Computed values

formula  symmetry  functional  result
thallium uranium hafnium telluride (Tl2U2HfTe6)  C2/m  HSE06  calculated energy gap 0.5 eV
intermetallic MnNiRhSn  I-4m2  r2SCAN  atomic volume 15 Å^3/atom
Li2SO4  Cmcm  r2SCAN  electron occupation of the 3p subshell per sulfur atom 1.2; occupied S 3p band center relative to the valence band maximum -6.31 eV; electron occupation of the 2p subshell per oxygen atom 5.0; occupied O 2p band center relative to the valence band maximum -2.94 eV
Na2CrCl2F2  P-1  r2SCAN+U shifted to the HSE06 gap  direct-transition absorption onset at α = 1 × 10⁴ cm⁻¹ 3.91 eV; calculated absorption edge offset above E_g 0.13 eV; direct-transition absorption onset at α = 10 × 10⁴ cm⁻¹ 6.74 eV; direct-transition absorption coefficient α(589 nm) 0.00 per μm; limiting efficiency of a 0.5-micrometre-thick solar cell based on the direct absorption spectrum 0.1 %